Computed values

Q: What does r2SCAN give for an O atom (bonded to 1 In, 1 Ga and 1 Zn; 1.87 Å from the defect) at an O vacancy holding two H (charge +2; as one H on metal and a hydroxyl; the missing O was bonded to 2 Ga and 1 Zn; nearest metals Ga at 1.8 Å, Zn at 1.9 Å, Ga at 2.0 Å, Ga at 3.2 Å and Ga at 3.4 Å) in amorphous In-Ga-Zn-O (In:Ga:Zn = 1:1:4) (remark: not checked against measurements; a learned potential made the glass; without the cell's charged background, about 0.2 eV higher per unit of positive charge; with the core hole its sign may differ)?
A: The ΔEB(O 1s, initial state) with respect to the pristine-film O average is 0.58 eV and the initial-state O 1s core-level binding energy shift relative to the same atom in the defect-free structure is 0.61 eV.

Q: What does r2SCAN give for an O atom (bonded to 1 In and 2 Ga; 2.96 Å from the defect) at an O vacancy holding two H (charge +2; as one H on metal and a hydroxyl; the missing O was bonded to 1 In, 1 Ga and 2 Zn; nearest metals Ga at 1.7 Å, Zn at 2.1 Å, Zn at 2.3 Å, In at 2.8 Å and Ga at 3.5 Å) in amorphous In-Ga-Zn-O (In:Ga:Zn = 1:3:2) (remark: not checked against measurements; a learned potential made the glass; without the cell's charged background, about 0.2 eV higher per unit of positive charge; with the core hole its sign may differ)?
A: The ΔEB(O 1s, initial state) with respect to the pristine-film O average is 0.23 eV and the initial-state O 1s core-level binding energy shift relative to the same atom in the defect-free structure is 0.15 eV.

Task: estimate the r2SCAN result for an O atom (of a hydroxyl; neighbours In at 2.15 Å (which has 6 O), In at 2.19 Å (6 O), In at 2.37 Å (5 O); H at 0.971 Å; 0.97 Å from the defect) at interstitial H (charge +1; as a hydroxyl; nearest metals In at 2.6 Å, In at 2.6 Å, In at 2.7 Å, In at 2.8 Å and Zn at 3.5 Å) in amorphous In-Ga-Zn-O (In:Ga:Zn = 5:1:6) (remark: not checked against measurements; a learned potential made the glass; includes a lasting rearrangement of the glass; without the cell's charged background, about 0.2 eV higher per unit of positive charge; with the core hole its sign may differ).
Answer: ΔEB(O 1s, initial state) with respect to the pristine-film O average 0.91 eV and initial-state O 1s core-level binding energy shift relative to the same atom in the defect-free structure 1.26 eV

Task: estimate the r2SCAN result for an O atom (bonded to 3 In; 3.46 Å from the defect) at an O vacancy holding two H (charge 0; as two H on metals; the missing O was bonded to 4 In; nearest metals In at 2.2 Å, In at 2.2 Å, In at 2.2 Å, In at 2.3 Å and In at 3.7 Å) in amorphous In-Ga-Zn-O (In:Ga:Zn = 4:1:1) (remark: not checked against measurements; a learned potential made the glass; includes a lasting rearrangement of the glass; with the core hole its sign may differ).
Answer: ΔEB(O 1s, initial state) with respect to the pristine-film O average -0.66 eV and initial-state O 1s core-level binding energy shift relative to the same atom in the defect-free structure -0.22 eV